When an In atom (bonded to 5 O; to 6 O without the defect; 2.31 Å from the defect) at an O vacancy (charge +2; the missing O was bonded to 2 In and 1 Zn; nearest metals In at 2.3 Å, Zn at 2.3 Å, In at 2.7 Å, Zn at 2.8 Å and Zn at 2.9 Å) in a-In-Zn-O (cation ratio In:Zn = 1:3) is calculated with r2SCAN (remark: such values missed their lab check, which had only other elements; a learned potential made the glass), the ¹¹⁵In quadrupolar coupling constant C_Q is -267 MHz and the EFG asymmetry parameter η is 0.76. We ran r2SCAN-D4//ωB97X-D3(BJ) on the gas-phase dissociative electron attachment e⁻ + WO2Me2 → W(O)Me2⁻ + O (remark: not checked against measurements) and found that its thermodynamic energy threshold E_thr at 0 K is 6.94 eV. We ran G0W0@r2SCAN + r2SCAN relaxation energies on a fluorine interstitial defect in β-gallium sesquioxide (remark: a lower state may be missing; the guest may have taken a host atom's site; a charge may not be stable; an unsure finite-size correction; the carriers may be the host's own; the host's gap may be too narrow; the carriers probably lie mostly on the host's atoms; a doubtful quasiparticle; not converged with the cell's size; not checked against measurements) and found that its E(3+/2+) - E_VBM is 0.89 eV. We ran rev-vdW-DF2//r2SCAN+rVV10 on HF on hydroxylated bixbyite In₂O₃(111) with 3.4 bridging OH per nm² (coverage 0.56 per nm², reacted: split into F (on In) and H (on O), 1 F-H bond opened) (remark: not checked against measurements; other products may be lower) and found that its adsorption energy of the reacted state relative to the gas-phase molecule (negative if exothermic) is -1.29 eV.